Calculations on the Σ5 (110)/(7-10)[001] asymmetric tilt grain boundary in bcc Fe with DFT-r2SCAN (remark: r2SCAN probably overstates its magnetism) yield a radius of the largest interstitial hole, to the nearest nucleus of 1.98 Å.